Within SevenNet-0 (machine-learned potential), monoclinic C₆Mo₂Ti₃W in C2/m is found to have a volume of 10 Å³/atom.